* adsorbed NH on Ir(211): rev-vdW-DF2 minimum adsorbate–surface N–Ir distance 1.91 Å, r(N–H) within the adsorbate 1.03 Å